Computed values

crystal & space group & system & theory & transverse elastic wave velocity in the polycrystal [km/s] & θ$_D$ from elastic constants [K] \\
\hline
tetragonal Br$_2$CsK & P4/mmm & - & PET-OMAD-S (machine-learned potential) & 1.383 & 132.2 \\
trigonal Al$_2$N$_3$Sc & P3m1 & under uniaxial strain of +1% in the [0001] direction & PBEsol & 4.217 & 620.4 \\
tetragonal Al$_2$As$_2$InSb & I$\bar{4}$m2 & - & PBEsol & 2.611 & 289.8 \\
tetragonal AsB$_2$N & P$\bar{4}$m2 & - & PBEsol & 6.015 & 931.4 \\
RbYS2 & R-3m & +0.8% biaxial strain in the (0001) plane & PBEsol & 2.762 & 305.0 \\
GaAl2PAs2 & I-4m2 & - & PBEsol & 3.340 & 394.6 \\
Li4ZnCd3As4 & P-43m & - & PET-OMAD-S (machine-learned potential) & 2.505 & 308.0 \\
cubic Cl$_3$INa$_4$ & Pm$\bar{3}$m & - & PBE & 2.160 & 240.3 \\
cubic Ag$_3$RhSc$_4$ & Im$\bar{3}$m & - & PET-OMAD-S (machine-learned potential) & 2.351 & 297.4 \\
monoclinic Cd$_3$HgS$_4$ & Cm & - & PET-OMAD-S (machine-learned potential) & 1.682 & 193.6 \\
cubic Pb$_3$Se$_4$Sr & Pm$\bar{3}$m & - & PET-OMAD-S (machine-learned potential) & 1.760 & 190.8 \\
LuZr2B6 & R-3m & - & PET-OMAD-S (machine-learned potential) & 5.080 & 766.4 \\